Computed values

* hexagonal In2V3Cl8 [P63/mmc]: r2SCAN+rVV10 density 3.32 g/cm³, cohesive energy 3.84 eV/atom
* tetragonal ThRu3 [P4/mbm]: r²SCAN density 12.45 g/cm³, energy above competing phases 68 meV/atom, cohesive energy 6.41 eV/atom, states at Fermi level 0.66 per eV per atom
* Ca7Al4Ge6 [Cmmm]: GGA-PBEsol density 3.42 g/cm³, states at Fermi level 0.34 per eV per atom
* triclinic Cu15O16 [P-1]: r2SCAN+U+rVV10 density 6.19 g/cm³, energy above competing phases 40 meV/atom, states at Fermi level 0.08 per eV per atom
* rhombohedral silicon oxide phosphate [R-3]: r2SCAN+rVV10 density 2.82 g/cm³, energy above competing phases -4 meV/atom, cohesive energy 5.88 eV/atom
* trigonal YAl3C3 [P-31m]: r²SCAN density 3.67 g/cm³, energy above competing phases 153 meV/atom, cohesive energy 5.67 eV/atom
* tetragonal ThTcCoSi2 [I-4m2]: r²SCAN density 8.87 g/cm³, energy above competing phases 2 meV/atom, cohesive energy 5.97 eV/atom, states at Fermi level 0.68 per eV per atom
* rhombohedral NaInSe2 [R-3m]: r2SCAN+rVV10 density 5.19 g/cm³, energy above competing phases -63 meV/atom, cohesive energy 3.31 eV/atom
* orthorhombic CdZnSeS [Pna21]: r²SCAN density 5.02 g/cm³, energy above competing phases 28 meV/atom, cohesive energy 2.85 eV/atom
* monoclinic B6AsP5 [C2]: r²SCAN density 3.40 g/cm³, energy above competing phases 10 meV/atom, cohesive energy 5.16 eV/atom
* rhombohedral Ca2ErTaO6 [R3]: r²SCAN density 6.56 g/cm³, energy above competing phases 15 meV/atom
* monoclinic Ce8Pt2ZrO20 [C2/m]: r2SCAN+U density 7.83 g/cm³, energy above competing phases 48 meV/atom